First-principles data

Ti4Mo3 (space group C2/m, #12), -3% isotropic strain within the (100) plane by r2SCAN → density of states within about 0.2 eV of the Fermi level 1.118 states/eV per atom, energy relative to the unstrained cell 19.46 meV/atom, mean in-plane stress, positive in tension -6.050 GPa